DFT results

Q: What does r2SCAN+U give for Co2PaO6 (space group P-31m)?
A: The energy offset ΔE to the next same-spin valence band is 0.00 eV.

Q: What does r2SCAN+rVV10 give for Rb2AcPuTe4 (space group P2/m)?
A: The energy offset ΔE to the next same-spin valence band is 0.00 eV.

Task: estimate the r2SCAN+U result for Ba2NiTeO6 (space group #225).
Answer: energy offset ΔE to the next same-spin valence band 0.00 eV

Task: estimate the r2SCAN+rVV10 result for KTl2OsCl8 (space group #10).
Answer: energy offset ΔE to the next same-spin valence band 0.00 eV